MoAl5 (P6_322), Cd_Al center (site 2 of 3), on 1 of 30 sublattice sites / r2SCAN meta-GGA / substitutional energy 1.51 eV
eta2-AlCu, Fe_Al center (next to 5 Al and 6 Cu), on 1 of 15 sublattice sites / r2SCAN meta-GGA (remark: doubtful: it includes the strain energy of another functional's geometry) / substitutional energy 1.17 eV
WGeSi (I4mm), Bi substituting for Ge, 1 in 9 / DFT (PBE) (remark: doubtful: it includes the strain energy of another functional's geometry) / substitutional energy 3.22 eV
ordered Ga0.875Al0.125As (Pm), Te_As center (site 1 of 6), on 1 of 16 sublattice sites / DFT (PBEsol) (remark: doubtful) / substitutional energy 0.89 eV
WS2 (P6_3/mmc), P_S center, on 1 of 16 sublattice sites / r2SCAN+D3(BJ) (remark: doubtful: it includes the strain energy of another functional's geometry) / substitutional energy 1.95 eV
In2AlAs2Sb (P3m1), Ge_Al center, on 1 of 4 sublattice sites / r2SCAN meta-GGA / substitutional energy 1.48 eV
B3C6PN2 (P1), O_N center (site 2 of 2), on 1 of 8 sublattice sites / SevenNet-l3i5 (machine-learned potential) / substitutional energy -0.75 eV
GaAlNAs (Pmm2), Si_N center, on 1 of 8 sublattice sites / PET-OMat-S (machine-learned potential) / substitutional energy 1.38 eV